Crystal; Symmetry; System; Method; Remark; Result; measured
CoCuSi4; R-3m; iron at the cobalt position, 1 in 4; LDA; -; density of electronic states g(E) within roughly 0.4 eV on either side of the Fermi level 0.294 states/eV per atom; -
β-GaSe; -; isolated sheet, 2 layers; r2SCAN; -; electron affinity 3.8 eV; GaSe (phase not stated): electron affinity = 3.35 eV
Mg3CoSi2O8; Pmc21; -; SevenNet-0 (machine-learned potential); -; cell volume per atom 11 Å³ per atom; -
WMoSe3Te; C2/m; isolated sheet, 1 layer; r2SCAN; doubtful; electron affinity 4.0 eV; -
Na3CaYSe4; P-43m; Lu substituting for Y, 1 in 4; PBEsol; -; "calculated largest gap near E_F 2.363 eV; calculated electronic gap between occupied and empty levels 2.363 eV"; -
CoAuSi2; Pmc21; -; SevenNet-0 (machine-learned potential); -; ΔH_f -0.3 eV/atom; -
Ba4SnPbO8; Cmmm; -; r2SCAN; -; calculated VBM–CBM gap 2.3 eV; -
L12 PtAu3; Pm-3m; Ni substituting for Pt, 1 in 8; PBEsol; -; ΔE_sub 0.2 eV; -
Fe5PtNi4; Pmmm; -; PBE; -; "density of electronic states g(E) within roughly 0.2 eV on either side of the Fermi level 0.622 states/eV per atom; DOS spin polarization near E_F -43.08 %; shear modulus (VRH average) 86.54 GPa; E_Hill 225.4 GPa; maximum atom-resolved spin moment 2.752 μ_B; ν (Hill average) 0.302"; -
RuNiSi4(100); C2/m; 6.3 Å film; PBE; -; "avg. NN distance r_NN 2.351 Å; z_max − z_min of the slab's atomic positions 4.551 Å; minimum atomic pair distance r_min 2.325 Å"; -
W3Ge2Si4(100); C2/m; 8.0 Å film; PBE; -; "avg. NN distance r_NN 2.593 Å; z_max − z_min of the slab's atomic positions 7.114 Å; minimum atomic pair distance r_min 2.527 Å"; -
PdBr2; R-3m; isolated sheet, 1 layer; MACE-MPA-0 (machine-learned potential); doubtful: it includes the strain energy of another functional's geometry; ΔH_f -0.4 eV/atom; -